DFT (r2SCAN) gives HfZr₅C₅ (C2/m) a magnetic moment per atom of 0.00 μB/atom.
DFT (r2SCAN) gives CsAlO2 (Fd-3m) a magnetic moment per atom of 0.00 μB/atom.
DFT (r2SCAN) gives NbVO₅ (P4/nmm) a magnetic moment per atom of 0.00 μB/atom.
r²SCANh predicts that LuBi₁₇In₆O₃₆ (P1) has a magnetic moment per atom of 0.00 μB/atom.
DFT (r2SCAN) gives Mo₂As₃ (C2/m) a magnetic moment per atom of 0.00 μB/atom.
hybrid DFT (HSE06) predicts that La₄N₃S (R3̄m) has a magnetic moment per atom of 0.00 μB/atom.
r²SCAN+D4 predicts that Y₆C₂N (C2/m) has a magnetic moment per atom of 0.11 μB/atom.
DFT (r2SCAN) predicts that ordered Mg₀.₂₅Zn₀.₇₅O (Pm3̄m) has a magnetic moment per atom of 0.00 μB/atom.